Calculated properties

| Compound | Space group | Case | Theory | Remark | Result |
|---|---|---|---|---|---|
| Mo(NH2)(HF)F* → Mo(NH2)F* + HF* on the Mo/N-terminated β-Mo2N(001) surface | - | - | RPBE//rev-vdW-DF2 | this method puts whole depositions too far uphill | energy change of the surface reaction, each species adsorbed on its own 0.09 eV |
| amorphous GaZnO_x (Ga/Zn = 2/1) | - | Ga atom (bonded to 4 O; 3.01 Å from the defect) at interstitial H (charge +1; as a hydroxyl; nearest metals Ga at 2.4 Å, Zn at 2.5 Å, Ga at 2.7 Å, Ga at 2.8 Å and Zn at 2.8 Å) | r2SCAN meta-GGA | not checked against measurements; a learned potential made the glass; without the cell's charged background, about 0.2 eV higher per unit of positive charge; with the core hole its sign may differ | Ga 1s binding energy shift without final-state effects, relative to the Ga average in the defect-free film 0.14 eV; Ga 1s binding energy shift in the initial-state approximation, relative to the same atom without the defect 0.08 eV |
| second transition state in the aqueous cleavage of the Si-Si bond of SiH2(OH)-SiF3 (a cluster model of silicon) by HF | - | 3 further explicit waters, etchant at 1 mol/L, associative path; at this point: Si-Si breaks | B3LYP-D4/C-PCM | - | Si–Si_LG distance (LG: leaving group) 3.183 Å; magnitude of the unstable-mode frequency 54 cm⁻¹ |
| zinc-blende SiGe | F-43m | interstitial C, an ordered alloy, net spin 1 μB at charge +1 and 0 μB at charge 0 | r2SCAN meta-GGA | this method missed its lab check | charge-state transition level (+/0) referenced to the VBM 0.11 eV; charge-state transition level (+/0) under the CBM 0.67 eV |
| the reaction RuCl2(CO)2* → RuCl(CO)2* + Cl* on Ru(0001) | - | - | rev-vdW-DF2 | this method missed its lab check | energy barrier for the surface reaction from the adsorbed initial state 0.11 eV |
| Al | Fm-3m | O migration by the interstitial mechanism | r2SCAN + harmonic transition-state theory | this method missed its lab check on diffusivities | log₁₀ D (D in m²/s) at 100 °C -23.0; log₁₀ D (D in m²/s) at 400 °C -15.4; log₁₀ D (D in m²/s) at 800 °C -11.9; effective activation energy of diffusivity, −kB d(ln D)/d(1/T), at 400 °C 1.27 eV; log₁₀[D₀/(m² s⁻¹)] at 400 °C -5.9 |
| S substituting for Mo at the coincidence interface of tetragonal MoSi2(110) with β-Si3N4(0001) | - | one solute atom per 0.53 nm², matched at 3:1 surface cells, rotated by 29.9°, Si3N4 strained by 3.1% and 2.8% | RPBE | the same calculation in r2SCAN missed its lab check; an idealized interface, with no sites tried inside the Si3N4; the fracture surfaces are metastable | Rice-Wang ΔW_sep per solute, solute retained on the cleaved MoSi2 surface (< 0 embrittling) -1.44 eV |
| wurtzite GaN | P63mc | vacancy of Ga next to a vacancy of N, charge +3, spin 3/2, about Cs symmetry, nucleus: Ga with 4 N at 1.93 to 1.95 Å, 1.93 Å from the atom with the most spin, mean of 2 alike | DD-PBE0 on HSE06 geometries | a state with opposed spins is lower; the ground state is unsure; the isotropic part lacks core polarization | ⁶⁹Ga isotropic hyperfine coupling -36.3 MHz; ⁶⁹Ga anisotropic hyperfine parameter b (A∥ = a + 2b) -0.52 MHz |
| monoclinic Ga2O3 | - | silicon dopant on a gallium site adjacent to a missing gallium atom (SiGa–VGa), charge -2, on the Ga site with 4 O at 1.84 to 1.87 Å | r2SCAN meta-GGA | - | mean QTAIM charge q(O) of 2 atoms 1.7 Å from the centre of the defect -1.43 e; mean QTAIM charge q(O) of 2 atoms 1.8 Å from the centre of the defect -1.39 e; mean QTAIM charge q(O) of 2 atoms 1.9 Å from the centre of the defect -1.39 e; mean QTAIM charge q(Ga) of 4 atoms 2.8 Å from the centre of the defect 1.97 e; mean QTAIM charge q(Ga) of 3 atoms 3.3 Å from the centre of the defect 1.92 e; mean QTAIM charge q(O) of 2 atoms 3.8 Å from the centre of the defect -1.27 e |
| amorphous HfO2 with 6.7 OH per nm² | - | reaction O-HfCl3* + H2O → O-HfCl2(OH)* + HCl (co-reactant's ligand exchange; following O-H* + HfCl4 → O-HfCl3* + HCl; the grafted Hf is bonded to one O and one OH of the surface), 1.19 nm² cell | transition-state theory on r2SCAN+rVV10 | this method missed its lab check on barriers; one patch of a glass that a learned potential made; the barrier may be largely the molecule's release from another site; the products lie above the transition state | log₁₀ of the first-order rate constant for reaction from the adsorbed state, in s⁻¹, at 400 °C 5.7 |
| CoLuC2 | Amm2 | r2SCAN structure, axes a < b < c | r2SCAN with spin–orbit coupling | - | Fermi velocity averaged over the Fermi surface 2.96 ×10⁵ m/s |
| interstitial Cl in amorphous In-Ga-Zn oxide (In:Ga:Zn = 5:1:6) | - | at a site where it rests at charge -1 as a chloride ion, with Cl bonded to Zn at 2.33 Å, Zn at 2.47 Å, Zn at 2.65 Å, Fermi level at the conduction band minimum, against ½Cl2 | r2SCAN meta-GGA | a learned potential made the glass; not checked against measurements; one site in one model | energy of formation for charge state -1 -0.40 eV |